First-principles data

According to HSE06+rVV10 on r2SCAN+rVV10 geometries, one Zr atom on free-standing graphene with a single C vacancy whose 3 rim atoms are replaced by N (remark: not checked against measurements; leaving the opening costs more) has an energy barrier for passing through the monolayer from its lowest-energy site of 2.25 eV.

According to RPBE on r2SCAN+rVV10 geometries, one Sn atom on free-standing monolayer 1H-MoTe2 with one Mo vacancy (remark: not checked against measurements; leaving the opening costs more) has an energy barrier for passing through the monolayer from its lowest-energy site of 1.77 eV.

At the r2SCAN+rVV10 level, one V atom on free-standing monolayer 1T-PtS2 with two S vacancies, one in each face and as close as they can be (remark: not checked against measurements; may not be converged; the empty opening is metastable; a lower state that displaces an atom of the sheet isn't counted) shows an energy barrier for passing through the monolayer from its lowest-energy site of 0.58 eV.

According to r2SCAN+rVV10, one Re atom on free-standing 1H-MoS2 single layer with one column of S (upper and lower) substituted by O (remark: not checked against measurements) has an energy barrier for passing through the monolayer from its lowest-energy site of 3.33 eV.

At the RPBE on r2SCAN+rVV10 geometries level, isolated Sc atom on free-standing monolayer h-BN with a four-atom hole (one N and its 3 neighbours) passivated by one H on each of its 6 rim atoms (remark: not checked against measurements; a lower state that displaces an atom of the sheet isn't counted) shows an energy barrier for passing through the monolayer from its lowest-energy site of 0.82 eV.

According to HSE06+rVV10 on r2SCAN+rVV10 geometries, single Sc atom on free-standing monolayer 1H-MoTe2 with a single Mo vacancy (remark: not checked against measurements; leaving the opening costs more) has an energy barrier for passing through the monolayer from its lowest-energy site of 4.55 eV.

At the RPBE on r2SCAN+rVV10 geometries level, single Ga atom on freestanding InSe monolayer with one Se vacancy in the top Se layer (remark: not checked against measurements; a lower state that displaces an atom of the sheet isn't counted) shows an energy barrier for passing through the monolayer from its lowest-energy site of 1.24 eV.